First-principles data

NiRh6Ir2 in P-1
functional: r2SCAN
elastic constant C$_{44}$: 101 GPa
elastic constant C$_{55}$: 96.5 GPa
elastic constant C$_{66}$: 152 GPa
elastic constant C$_{14}$: 0.7 GPa
elastic constant C$_{15}$: 10.5 GPa
elastic constant C$_{16}$: -0.5 GPa